First-principles data

LaRuSn, thin film exposing the (001) face, around 10 Å in thickness, indices relative to the ordered structure's axes, outermost La exchanged for Ce by HSE06 → calculated band gap 0.0 eV
tetragonal Al₄CuRh₅ in P4/mmm, No. 123, (110) facet, 8.4 Å thick by HSE06 → calculated band gap 0.0 eV
tetragonal Ni₄Sb₂Y in P4₂/mnm, No. 136, (100) facet, 7.4 Å thick by r2SCAN → calculated band gap 0.0 eV
beta-NaS by PBEsol → calculated band gap 1.2 eV
monoclinic Nb₄Ti in C2/m, No. 12 by SG4 → calculated band gap 0.0 eV
monoclinic CrMnSe₄ in P2/m, No. 10, 2D sheet, 1L by HISS → calculated band gap 0.0 eV
tetragonal Au₄Ge₃SnSr₂ in P-4m2, No. 115 by HSE06 → calculated band gap 0.0 eV
tetragonal AgMg₄Sc₃ in P4/mmm, No. 123, (110) facet, 12.3 Å thick by HISS → calculated band gap 0.0 eV
orthorhombic Sb₄Se₃Te₃ in Immm, No. 71, (010) facet, 12.1 Å thick by HSE06 → calculated band gap 0.0 eV; vs lab value: bulk Sb2Se1.5Te1.5 (alloy): optical gap 0.09 eV (optical properties)
BaCa3Ge2 in Pmc21, (110) surface, 4.3 Å film by HSE06 (remark: doubtful: the gap is so narrow that the bands may be crossed or inverted) → calculated band gap 0.1 eV
Pd8AuIn2 in Immm, (001) surface, 6.0 Å film by r2SCAN → calculated band gap 0.0 eV
tetragonal Ru₅ScV₄ in P4/mmm, No. 123 by HSE06 → calculated band gap 0.0 eV
tetragonal Ge₃Hf₄Mo in I4/mcm, No. 140, (101) facet, 9.3 Å thick by HSEsol → calculated band gap 0.0 eV
monoclinic Pb₃Se₂Sn₂Te₃ in C2/m, No. 12, (100) facet, 12.8 Å thick by HSE06 → calculated band gap 0.6 eV
monoclinic Hg₂SSe₅Zn₄ in Cm, No. 8 by HSE12 → calculated band gap 1.7 eV
tetragonal HfInN₂ in P4/nmm, No. 129 by r2SCAN → calculated band gap 0.0 eV